Simulation summary

| crystal | space group | theory | calculated smallest vertical gap minus fundamental gap at the TASK level [eV] |
|---|---|---|---|
| NaLiAs2S4 | P1 | TASK | 0.04 |
| MgSnN2 | Pna21 | TASK | 0.00 |
| CdBaOTe | P63mc | TASK | 0.00 |
| chalcopyrite CdGeP2 | I-42d | TASK | 0.00 |